First-principles data

crystal & case & functional & IAO net charge q(Pd) [e] & mean intrinsic atomic orbital charge per imidazole ligand [e] & IAO charge per coordinated H2O (avg.) [e] & charge of the most positive hydrogen atom in the intrinsic atomic orbital basis [e] \\
\hline
[Pd(C$_{3}$H$_{4}$N$_{2}$)$_{2}$(H$_{2}$O)$_{2}$]2+ in water & square planar, singlet, ligand bound by 2 ring N, protonated at ring N ×2; ligand, in any protonation state: imidazole & ωB97M-V/SMD//B3LYP-D4 with no outer waters & 0.96 & 0.34 & 0.18 & 0.448 \\